DFT results

The (11-20) surface of LuYO3 in P3m1 (3.6 Å film) was studied in GGA-PBEsol, where its mean nearest-neighbor separation equals 2.072 Å, its height difference between the highest and lowest nuclei in the film equals 2.194 Å and its shortest interatomic contact equals 2.039 Å. Within GGA-PBEsol, As5 Ga2 In3(100) surface in Imm2 (6.3 Å thin film) is found to have an ionization potential (IP) of 5.0 eV. Within GGA-PBEsol, a neutral vacant Yb site in Na1 S2 Yb1 in R-3m (periodic cell with 28 atoms) (remark: doubtful; 4f moments left out) is found to have a total spin magnetic moment of the cell of 2.465 μ_B and a largest local magnetic moment (spin contribution) of 0.192 μ_B. AlBN2 in Cm was studied in HSE06@PBE, where its calculated Eg^dir equals 4.838 eV. Within GGA-PBE, Ge1 Hf1 O4(001) surface in I41/a (5.3 Å thin film) is found to have a mean nearest-neighbor separation of 1.847 Å, a height difference between the highest and lowest nuclei in the film of 4.391 Å and a shortest interatomic contact of 1.801 Å. Within GGA-PBE, the (10-10) surface of NiCdSn2 in P-3m1 (3.7 Å film) is found to have a work function φ of 4.3 eV. An Al-on-Ni substitution in As2 Ni4 Zr1 in P42/mnm (x_Al = 12.5%) was studied in BLYP, where its electronic DOS in a window of about ±0.4 eV centered on the Fermi energy equals 0.571 states/eV per atom. Be6 Se1 Te5 in Cm was studied in GFN1-xTB (tight binding), where its shear sound speed (polycrystalline) equals 3.399 km/s and its elastic-constant Debye temperature TD equals 407.7 K. Mg2GeSiN4 in P21 was studied in GGA-PBEsol, where its elastic-constant Debye temperature TD equals 732.0 K. Within revPBE, a neutral vacant Ag site (site 7 of 10) in Ag10 Cu2 Sb1 Sn3 in Pm (periodic cell with 32 atoms) is found to have an electronic DOS in a window of about ±0.4 eV centered on the Fermi energy of 0.288 states/eV per atom. Ta2NbC3 in I4/mmm was studied in GGA-PBEsol, where its electronic DOS in a window of about ±0.4 eV centered on the Fermi energy equals 0.306 states/eV per atom. Mn substituting for Co in CoCr2O4 in I41/amd (1 in 4) was studied in r²SCAN, where its substitutional energy equals -1.5 eV. Within MACE-MPA-0 (machine-learned potential), a two-dimensional (2D) nanosheet of Cr1 Nb1 S1 Se3 (remark: doubtful: the cell and its end members may not have kept one structure) is found to have a mixing enthalpy ΔH_mix with respect to CrNbSe4 and CrNbS4 in the same 2D structure of -22.43 meV/atom. Within HSE06@PBE, a C-on-N substitution in willemite-II Si3N4 (substitution level 1/16) is found to have a calculated maximum bandgap in the neighbourhood of the Fermi energy of 2.427 eV, a calculated gap between the highest occupied and lowest unoccupied levels of 2.242 eV, a total spin magnetic moment of the cell of 1 μ_B and a largest local magnetic moment (spin contribution) of 0.220 μ_B. In the lab, undoped Si3N4 (amorphous) shows a band gap of 5.0 eV (stoichiometric). Al1 B3 N4 in P3m1 was studied in GGA-PBEsol, where its ΔHf equals -1.1 eV/atom. CsCl-type LiPb was studied in GGA-PBEsol, where its lattice parameter a equals 3.504 Å, its mass density equals 8.262 g/cm³, its mean nearest-neighbor separation equals 3.035 Å and its shortest interatomic contact equals 3.035 Å. When LiPb (Pm-3m) is measured, a = 3.529 Å (CsCl (B2) type, powder, X-ray diffraction).